Calculated properties

[transition-state theory on r2SCAN+rVV10 (no better than guessing on published processes)] bare Mo(110) vs. amorphous Si₃N₄ (4.3 nm⁻² NH₂, 4.3 nm⁻² NH), initial uptake of tetrakis(dimethylamido)molybdenum after the inhibitor bis(dimethylamino)dimethylsilane (100 Pa; a layer with a one-molecule gap in each cell wherever it stays), precursor gas at 10 Pa (remark: this method missed its lab check on sticking probabilities; first steps on ideal surfaces, not a film's selectivity; one patch of a glass that a learned potential made; the limits are for a further step that takes 1 s or no time; the reference surface relaxed to a lower form; the slab has a lower form; this approach missed its lab check on selectivity; uptake on Mo(110) is rough): lower limit of log10 of the uptake rate on Mo(110) over that on Si3N4 (250 °C) = 3.1, lower limit of log10 of the uptake rate on Mo(110) over that on Si3N4 (350 °C) = 0.3, upper limit of log10 of the uptake rate on Mo(110) over that on Si3N4 (250 °C) = 5.7, upper limit of log10 of the uptake rate on Mo(110) over that on Si3N4 (350 °C) = 5.9